Calculations on HfCe2O6 (P-3m1) with LDA yield a hole mass (harmonic mean over directions) of 1.731 m_e.

Calculations on C6H8Cl6Cu2N4 (P-1) (-0.8% biaxial strain in the (001) plane) with rVV10 (remark: not the ground state; doubtful: the gap is so narrow that the bands may be inverted) yield a hole mass (harmonic mean over directions) of 1.479 m_e.